Q: What does r2SCAN meta-GGA give for In3Al2P3Sb2 (#160)?
A: The lattice constant a is 4.239 Å, the lattice constant c is 52.25 Å, the density is 4.502 g/cm³, the mean distance to the nearest neighbour is 2.539 Å, the shortest distance from Sb to its first shell of neighbours is 2.628 Å and the longest distance from Sb to its first shell of neighbours is 2.814 Å.